First-principles data

| formula | symmetry | system | theory | remark | result |
|---|---|---|---|---|---|
| ordered Cd0.5Zn0.5S | P3m1 | (11-20) surface, thickness t = 5.9 Å | HSE03 | - | electron affinity 3.44 eV |
| NaLaHfZrO6 | Cm | - | PBEsol | - | volume 13.2 Å^3/atom |
| Li2ZrN2 (lithium zirconium nitride) | P-3m1 | (10-11) surface, thickness t = 7.5 Å | r2SCAN | - | calculated direct gap Eg,dir 1.626 eV |
| Mg4Zn3O7 | C2/m | (001) surface, thickness t = 13.4 Å | r²SCAN+D3(BJ)-ATM | - | surface energy per unit area 1.69 J/m² |
| TiMoN2 | P-3m1 | - | vdW-DF-cx | - | calculated VBM–CBM gap 0.00 eV |
| monoclinic aluminum orthoniobate | C2/m | N-on-O substitution (site 2 of 4), 1 of 32 replaced | HSE06@PBE | - | calculated energy gap between occupied and unoccupied states 2.354 eV; total spin moment ms of the cell 1 μ_B; largest local spin magnetic moment μ_spin 0.254 μ_B |
| Y4P2S3 | P-6m2 | I-on-S substitution, 1 of 9 replaced | PBE | doubtful: it includes the strain energy of another functional's geometry | substitution energy E_sub 2.24 eV |
| BiSbSe2Te | P2/m | - | LDA | - | lowest ω_opt(Γ) (< 0 if imaginary) 37.15 cm^-1 |
| AuBr | Fddd | S substituting for Br, under +2% of biaxial strain in the (110) plane, 1 in 16 | PBE | - | substitution energy E_sub 0.90 eV |
| SnPb2S3 | Immm | (010) surface, 8.8 Å film | r2SCAN | - | valence band maximum below the vacuum level 4.18 eV |
| TiS2 | I-42d | (110) surface, 5.7 Å film | PBEsol | doubtful: the cells may differ in a second way, such as a distortion that only some of them made, so their differences needn't come from the stated change | valence band maximum below the vacuum level 6.45 eV |
| ZnScGaO4 | Imma | - | PBE | - | volume 11.5 Å^3/atom |
| PbSnSe2 | P1 | - | PBEsol | - | unit-cell edge length a 4.254 Å; b-axis lattice constant 7.367 Å; unit-cell edge length c 11.27 Å |
| TiMo | Pm-3m | Zr-on-Ti substitution, 1 of 16 replaced | optB88-vdW | doubtful: it includes the strain energy of another functional's geometry | substitution energy E_sub 0.39 eV |
| SnGe2 | P-3m1 | Al-on-Sn substitution, 1 of 8 replaced | PBE | - | substitution energy E_sub -0.12 eV |
| NaInSe2 | R-3m | (11-20) surface, thickness t = 7.9 Å | LDA | - | valence band maximum below the vacuum level 5.64 eV |
| TiSn2S6 | - | sheet | WC | - | calculated VBM–CBM gap 0.48 eV |
| ordered Al0.75In0.25P | P-43m | - | PET-OMat-S (machine-learned potential) | - | Voigt–Reuss–Hill shear modulus 41.84 GPa; Hill-averaged Young's modulus 105.9 GPa; ΔH_mix relative to AlP (F-43m) and InP (F-43m) 9.628 meV atom⁻¹; isotropic Poisson ratio (VRH) 0.265; Vickers hardness (empirical model) 6.318 GPa; isotropic aggregate VP 6.608 km/s |
| PtNi3Al4 | P4/mmm | - | revPBE | - | electronic DOS in a window of about ±0.4 eV centered on the Fermi energy 0.416 states/eV per atom |
| Co2NiSi6 | P-3m1 | As-on-Si substitution (next to 4 Co), 1 of 24 replaced | optB88-vdW | - | electronic DOS in a window of about ±0.4 eV centered on the Fermi energy 0.241 states/eV per atom |
| Al3BP4 | P-43m | - | PBEsol | - | mass density 2.487 g cm⁻³; mean NN distance 2.161 Å; unit-cell edge length a 5.241 Å; avg. distance from B to its 4 NNs 2.046 Å; avg. distance from Al to its 4 NNs 2.354 Å |
| ScZrGa2Ge2 | Amm2 | (010) surface, thickness t = 3.9 Å | r²SCAN+SOC | doubtful | electronic DOS in a window of about ±0.2 eV centered on the Fermi energy 0.520 states/eV per atom |
| SrAl4 | I4/mmm | (100) surface, thickness t = 4.4 Å | PBE | - | electronic DOS in a window of about ±0.2 eV centered on the Fermi energy 0.587 states/eV per atom |
| InSb3Te6 | - | As-on-Te substitution (site 5 of 6) in a sheet, 1 of 12 replaced | PBEsol | - | substitution energy E_sub 0.73 eV |